Calculated properties

Sb2Te3 (R-3m), tetradymite structure, in tension along [0001], other stresses relaxed
functional: r²SCAN+rVV10
transverse strain perpendicular to the loading direction and to [2-1-10] at 12.5% tensile strain: -1.0 %
transverse strain perpendicular to the loading direction and to [2-1-10] at 15% tensile strain: -1.0 %

tetragonal NbAl3 (niobium trialuminide) (I4/mmm, No. 139), D0₂₂, uniaxial tension along [101], other stresses relaxed
functional: DFT-r2SCAN
transverse strain along [010] at 1% tensile strain: -0.2 %
transverse strain along [010] at 2.5% tensile strain: -0.5 %
transverse strain along [010] at 5% tensile strain: -1.0 %
transverse strain along [010] at 7.5% tensile strain: -1.5 %
transverse strain along [010] at 10% tensile strain: -2.1 %
transverse strain along [010] at 12.5% tensile strain: -2.7 %

cubic SiC (silicon carbide) (F-43m, No. 216), constant hydrostatic P = −2 GPa, tension ∥ [100], other σij relaxed, σ and ε referenced to the state under P alone
functional: DFT-r2SCAN
transverse strain perpendicular to the loading direction and to [010] at 30% tensile strain: -1.2 %
transverse strain perpendicular to the loading direction and to [010] at 32.5% tensile strain: -0.9 %
transverse strain perpendicular to the loading direction and to [010] at 35% tensile strain: -0.8 %
transverse strain perpendicular to the loading direction and to [010] at 37.5% tensile strain: -0.6 %
transverse strain perpendicular to the loading direction and to [010] at 40% tensile strain: -0.7 %

TiSi2 (Cmcm), C49 structure, axes a < c < b, in tension along [010], other stresses relaxed
functional: DFT-r2SCAN
transverse strain along [100] at 15% tensile strain: -2.3 %
transverse strain along [100] at 17.5% tensile strain: -2.6 %
transverse strain along [100] at 20% tensile strain: -2.8 %
transverse strain along [100] at 22.5% tensile strain: -3.1 %
transverse strain along [100] at 23.8% tensile strain: -3.1 %
transverse strain along [100] at 25% tensile strain: -3.2 %

Ru (P63/mmc), ordered alloy with Ir on 1 of 16 Ru sites, neutral Ru15Ir cell of symmetry P-6m2, in tension along [0001], other stresses relaxed
functional: DFT-r2SCAN
transverse strain perpendicular to the loading direction and to [2-1-10] at 1% tensile strain: -0.2 %
transverse strain perpendicular to the loading direction and to [2-1-10] at 2.5% tensile strain: -0.5 %
transverse strain perpendicular to the loading direction and to [2-1-10] at 5% tensile strain: -1.0 %
transverse strain perpendicular to the loading direction and to [2-1-10] at 7.5% tensile strain: -1.3 %
transverse strain perpendicular to the loading direction and to [2-1-10] at 8.8% tensile strain: -1.5 %
transverse strain perpendicular to the loading direction and to [2-1-10] at 10% tensile strain: -1.7 %

WC (P-6m2), WC-type structure, in compression along [10-10], other stresses relaxed
functional: DFT-r2SCAN
remark: past the first instability in r2SCAN
ε_trans (⊥ load, ⊥ [-12-10]) at ε_axial = −16%: 0.4 %
ε_trans (⊥ load, ⊥ [-12-10]) at ε_axial = −17%: 0.0 %
ε_trans (⊥ load, ⊥ [-12-10]) at ε_axial = −18%: -0.6 %

hexagonal Be (beryllium) (P6_3/mmc, No. 194), tensile loading in the [2-1-10] direction, uniaxial stress state
functional: DFT-r2SCAN
transverse strain perpendicular to the loading direction and to [0001] at 13.8% tensile strain: -3.8 %
transverse strain perpendicular to the loading direction and to [0001] at 14.4% tensile strain: -4.3 %

cubic InAs (indium arsenide) (F-43m, No. 216), constant hydrostatic P = −2 GPa, tension ∥ [100], other σij relaxed, σ and ε referenced to the state under P alone
functional: DFT-r2SCAN
transverse strain perpendicular to the loading direction and to [010] at 1% tensile strain: -0.3 %
transverse strain perpendicular to the loading direction and to [010] at 2.5% tensile strain: -0.8 %
transverse strain perpendicular to the loading direction and to [010] at 5% tensile strain: -1.5 %
transverse strain perpendicular to the loading direction and to [010] at 7.5% tensile strain: -2.2 %
transverse strain perpendicular to the loading direction and to [010] at 10% tensile strain: -2.7 %
transverse strain perpendicular to the loading direction and to [010] at 12.5% tensile strain: -3.2 %

PtAl2 (Fm-3m), fluorite-type structure, under a constant hydrostatic tension of 2 GPa, in tension along [111], other stresses relaxed, stress and strain counted from the hydrostatic state
functional: DFT-r2SCAN
transverse strain perpendicular to the loading direction and to [1-10] at 15% tensile strain: -5.0 %

RhAl (Pm-3m), in tension along [100], other stresses relaxed
functional: DFT-r2SCAN
transverse strain along [010] at 1% tensile strain: -0.3 %
transverse strain along [010] at 2.5% tensile strain: -0.8 %
transverse strain along [010] at 5% tensile strain: -1.7 %
transverse strain along [010] at 7.5% tensile strain: -2.5 %
transverse strain along [010] at 10% tensile strain: -3.2 %
transverse strain along [010] at 12.5% tensile strain: -3.9 %

orthorhombic HfSi2 (hafnium disilicide) (Cmcm, No. 63), C49 phase (c < a < b setting), uniaxial tension along [100], lateral stresses relaxed
functional: DFT-r2SCAN
remark: past the first instability in r2SCAN
transverse strain along [010] at 25% tensile strain: -9.0 %

tetragonal Sn (tin) (I4_1/amd, No. 141), tI4 β-Sn-type structure, tension along [110] under uniaxial stress
functional: DFT-r2SCAN
transverse strain perpendicular to the loading direction and to [001] at 1% tensile strain: -0.3 %
transverse strain perpendicular to the loading direction and to [001] at 2.5% tensile strain: -0.7 %
transverse strain perpendicular to the loading direction and to [001] at 5% tensile strain: -1.3 %
transverse strain perpendicular to the loading direction and to [001] at 7.5% tensile strain: -2.1 %
transverse strain perpendicular to the loading direction and to [001] at 10% tensile strain: -3.0 %
transverse strain perpendicular to the loading direction and to [001] at 12.5% tensile strain: -4.3 %

In2O3 (Ia-3), bixbyite-type structure, in tension along [110], other stresses relaxed
functional: DFT-r2SCAN
transverse strain perpendicular to the loading direction and to [001] at 1% tensile strain: -0.3 %
transverse strain perpendicular to the loading direction and to [001] at 2.5% tensile strain: -0.8 %
transverse strain perpendicular to the loading direction and to [001] at 5% tensile strain: -1.5 %
transverse strain perpendicular to the loading direction and to [001] at 7.5% tensile strain: -2.1 %
transverse strain perpendicular to the loading direction and to [001] at 10% tensile strain: -2.8 %
transverse strain perpendicular to the loading direction and to [001] at 12.5% tensile strain: -3.4 %

cubic NbC (niobium carbide) (Fm-3m, No. 225), tensile loading in the [110] direction, uniaxial stress state
functional: DFT-r2SCAN
remark: past the first instability in r2SCAN
transverse strain perpendicular to the loading direction and to [001] at 25% tensile strain: -7.1 %
transverse strain perpendicular to the loading direction and to [001] at 27.5% tensile strain: -7.6 %
transverse strain perpendicular to the loading direction and to [001] at 30% tensile strain: -7.7 %
transverse strain perpendicular to the loading direction and to [001] at 32.5% tensile strain: -8.1 %
transverse strain perpendicular to the loading direction and to [001] at 35% tensile strain: -8.2 %
transverse strain perpendicular to the loading direction and to [001] at 37.5% tensile strain: -8.4 %

cubic AlSb (aluminum antimonide) (F-43m, No. 216), tensile loading in the [110] direction, uniaxial stress state
functional: DFT-r2SCAN
transverse strain along [001] at 30% tensile strain: -23.2 %

cubic GaN (gallium nitride) (F-43m, No. 216), tensile loading in the [110] direction, uniaxial stress state
functional: DFT-r2SCAN
transverse strain along [001] at 1% tensile strain: -0.6 %
transverse strain along [001] at 2.5% tensile strain: -1.5 %
transverse strain along [001] at 5% tensile strain: -3.1 %
transverse strain along [001] at 7.5% tensile strain: -4.7 %
transverse strain along [001] at 10% tensile strain: -6.5 %
transverse strain along [001] at 12.5% tensile strain: -8.2 %

Cu (copper) (Fm-3m, No. 225), ordered substitutional alloy with Ni occupying 1/16 of the Cu sites, neutral Cu15Ni cell of space group Im-3m, uniaxial tension along [110], other stress components relaxed
functional: DFT-r2SCAN
transverse strain perpendicular to the loading direction and to [001] at 1% tensile strain: 0.1 %
transverse strain perpendicular to the loading direction and to [001] at 2.5% tensile strain: 0.4 %
transverse strain perpendicular to the loading direction and to [001] at 5% tensile strain: 0.9 %
transverse strain perpendicular to the loading direction and to [001] at 6.2% tensile strain: 1.2 %
transverse strain perpendicular to the loading direction and to [001] at 7.5% tensile strain: 1.5 %
transverse strain perpendicular to the loading direction and to [001] at 8.8% tensile strain: 1.9 %

Ge (germanium) (Fd-3m, No. 227), ordered substitutional alloy with Bi occupying 1/16 of the Ge sites, charge-neutral Ge15Bi cell with F-43m symmetry, under [111] uniaxial tensile stress, remaining stresses zero
functional: DFT-r2SCAN
transverse strain along [1-10] at 11.9% tensile strain: -1.9 %

Mo3Si (Pm-3n), Cr3Si-type structure, in tension along [100], other stresses relaxed
functional: DFT-r2SCAN
remark: past the first instability in r2SCAN
transverse strain perpendicular to the loading direction and to [010] at 20% tensile strain: -3.6 %
transverse strain perpendicular to the loading direction and to [010] at 22.5% tensile strain: -4.0 %
transverse strain perpendicular to the loading direction and to [010] at 25% tensile strain: -4.3 %
transverse strain perpendicular to the loading direction and to [010] at 27.5% tensile strain: -4.6 %
transverse strain perpendicular to the loading direction and to [010] at 30% tensile strain: -4.9 %
transverse strain perpendicular to the loading direction and to [010] at 32.5% tensile strain: -5.2 %

cubic CoSi (cobalt monosilicide) (P2_13, No. 198), B20 structure, tension along [111], transverse stresses relaxed
functional: DFT-r2SCAN
transverse strain along [2-1-1] at 30% tensile strain: -6.6 %

cubic Al3Sc (scandium trialuminide) (Pm-3m, No. 221), L1_2 structure, uniaxial tension along [210], all other stress components relaxed
functional: DFT-r2SCAN
transverse strain along [001] at 15% tensile strain: -4.2 %
transverse strain along [001] at 17.5% tensile strain: -5.3 %
transverse strain along [001] at 18.8% tensile strain: -5.9 %
transverse strain along [001] at 20% tensile strain: -7.3 %

cubic Co (cobalt) (Fm-3m, No. 225), tensile loading in the [100] direction, uniaxial stress state
functional: DFT-PBEsol
remark: past the first instability in PBEsol
transverse strain perpendicular to the loading direction and to [010] at 15% tensile strain: -3.8 %
transverse strain perpendicular to the loading direction and to [010] at 17.5% tensile strain: -4.2 %
transverse strain perpendicular to the loading direction and to [010] at 20% tensile strain: -4.5 %
transverse strain perpendicular to the loading direction and to [010] at 22.5% tensile strain: -4.8 %
transverse strain perpendicular to the loading direction and to [010] at 25% tensile strain: -5.2 %
transverse strain perpendicular to the loading direction and to [010] at 27.5% tensile strain: -5.5 %

cubic ZrN (zirconium nitride) (Fm-3m, No. 225), tensile loading in the [110] direction, uniaxial stress state
functional: DFT-r2SCAN
transverse strain along [001] at 15% tensile strain: -2.6 %
transverse strain along [001] at 17.5% tensile strain: -3.1 %
transverse strain along [001] at 20% tensile strain: -3.5 %

BAs (F-43m), under a constant hydrostatic pressure of 8 GPa, in tension along [111], other stresses relaxed, stress and strain counted from the hydrostatic state
functional: DFT-r2SCAN
transverse strain perpendicular to the loading direction and to [1-10] at 1% tensile strain: -0.1 %
transverse strain perpendicular to the loading direction and to [1-10] at 2.5% tensile strain: -0.3 %
transverse strain perpendicular to the loading direction and to [1-10] at 5% tensile strain: -0.5 %
transverse strain perpendicular to the loading direction and to [1-10] at 7.5% tensile strain: -0.7 %
transverse strain perpendicular to the loading direction and to [1-10] at 10% tensile strain: -0.8 %
transverse strain perpendicular to the loading direction and to [1-10] at 12.5% tensile strain: -0.9 %

W (tungsten) (Im-3m, No. 229), ordered substitutional alloy with Ti occupying 1/16 of the W sites, W15Ti cell in Pm-3m, no net charge, uniaxial-stress tension in [100], other stress components zero
functional: DFT-r2SCAN
transverse strain perpendicular to the loading direction and to [010] at 1% tensile strain: -0.3 %
transverse strain perpendicular to the loading direction and to [010] at 2.5% tensile strain: -0.7 %
transverse strain perpendicular to the loading direction and to [010] at 5% tensile strain: -1.3 %
transverse strain perpendicular to the loading direction and to [010] at 7.5% tensile strain: -2.0 %
transverse strain perpendicular to the loading direction and to [010] at 10% tensile strain: -2.7 %
transverse strain perpendicular to the loading direction and to [010] at 12.5% tensile strain: -3.4 %

cubic AlAs (aluminum arsenide) (F-43m, No. 216), tensile loading in the [210] direction, uniaxial stress state
functional: DFT-r2SCAN
transverse strain perpendicular to the loading direction and to [001] at 1% tensile strain: -0.1 %
transverse strain perpendicular to the loading direction and to [001] at 2.5% tensile strain: -0.3 %
transverse strain perpendicular to the loading direction and to [001] at 5% tensile strain: -0.6 %
transverse strain perpendicular to the loading direction and to [001] at 7.5% tensile strain: -0.8 %
transverse strain perpendicular to the loading direction and to [001] at 10% tensile strain: -0.8 %
transverse strain perpendicular to the loading direction and to [001] at 12.5% tensile strain: -0.7 %

cubic NiSi2 (nickel disilicide) (Fm-3m, No. 225), cubic fluorite phase, [110] tensile loading, zero lateral and shear stresses
functional: DFT-r2SCAN
transverse strain perpendicular to the loading direction and to [001] at 1% tensile strain: 0.1 %
transverse strain perpendicular to the loading direction and to [001] at 2.5% tensile strain: 0.3 %
transverse strain perpendicular to the loading direction and to [001] at 5% tensile strain: 0.1 %
transverse strain perpendicular to the loading direction and to [001] at 7.5% tensile strain: -0.2 %
transverse strain perpendicular to the loading direction and to [001] at 10% tensile strain: -0.6 %
transverse strain perpendicular to the loading direction and to [001] at 12.5% tensile strain: -0.9 %

cubic KTaO3 (potassium tantalate) (Pm-3m, No. 221), cubic perovskite, [110] uniaxial-stress tensile loading, transverse and shear stresses relaxed
functional: DFT-r2SCAN
remark: run without spin, though a magnetic state lies lower at the highest stress; past the first instability in r2SCAN
transverse strain along [001] at 30% tensile strain: -2.6 %
transverse strain along [001] at 32.5% tensile strain: -2.7 %
transverse strain along [001] at 35% tensile strain: -2.8 %
transverse strain along [001] at 37.5% tensile strain: -2.9 %
transverse strain along [001] at 40% tensile strain: -2.9 %
transverse strain along [001] at 42.5% tensile strain: -3.0 %

tetragonal SiO2 (silica) (P4_2/mnm, No. 136), rutile type, tensile loading in the [001] direction, transverse and shear stresses relaxed
functional: DFT-r2SCAN
remark: past the first instability in r2SCAN
transverse strain along [100] at 17.5% tensile strain: -4.0 %
transverse strain along [100] at 20% tensile strain: -4.4 %
transverse strain along [100] at 22.5% tensile strain: -4.8 %
transverse strain along [100] at 25% tensile strain: -5.0 %
transverse strain along [100] at 27.5% tensile strain: -5.3 %
transverse strain along [100] at 30% tensile strain: -5.5 %

hexagonal Pd2Si (palladium silicide) (P-62m, No. 189), Fe2P structure, under uniaxial tensile stress along [2-1-10]
functional: DFT-r2SCAN
transverse strain along [0001] at 1% tensile strain: -0.5 %
transverse strain along [0001] at 2.5% tensile strain: -1.1 %
transverse strain along [0001] at 5% tensile strain: -1.9 %
transverse strain along [0001] at 7.5% tensile strain: -2.9 %
transverse strain along [0001] at 10% tensile strain: -4.2 %
transverse strain along [0001] at 12.5% tensile strain: -5.4 %

cubic Ni (nickel) (Fm-3m, No. 225), tensile loading in the [211] direction, uniaxial stress state
functional: DFT-PBEsol
remark: past the first instability in PBEsol
transverse strain perpendicular to the loading direction and to [01-1] at 10% tensile strain: -2.7 %
transverse strain perpendicular to the loading direction and to [01-1] at 12.5% tensile strain: -3.4 %
transverse strain perpendicular to the loading direction and to [01-1] at 15% tensile strain: -4.3 %
transverse strain perpendicular to the loading direction and to [01-1] at 17.5% tensile strain: -5.2 %
transverse strain perpendicular to the loading direction and to [01-1] at 20% tensile strain: -6.3 %
transverse strain perpendicular to the loading direction and to [01-1] at 22.5% tensile strain: -7.4 %

hexagonal Re (rhenium) (P6_3/mmc, No. 194), tensile loading in the [0001] direction, uniaxial stress state
functional: DFT-r2SCAN
remark: in r2SCAN the structure is unstable, or nearly so, even before it's strained
transverse strain along [2-1-10] at 1% tensile strain: -0.2 %
transverse strain along [2-1-10] at 2.5% tensile strain: -0.5 %
transverse strain along [2-1-10] at 5% tensile strain: -1.0 %
transverse strain along [2-1-10] at 7.5% tensile strain: -1.4 %
transverse strain along [2-1-10] at 10% tensile strain: -1.8 %
transverse strain along [2-1-10] at 12.5% tensile strain: -2.2 %